Calculated properties

crystal; system; theory; remark; pre-modification mean ICOHP of the back bonds to C that survive, at surface Si that becomes bonded to 1 added H [eV]; avg. ICOHP (Si–C back bonds, intact), after modification, surface Si bound to 1 added H [eV]
4H-SiC(11-20), clean before adsorbing 14.9 H nm⁻²; 1.07 nm² cell; r²SCAN+rVV10; from a provisional projection; -8.54; -7.07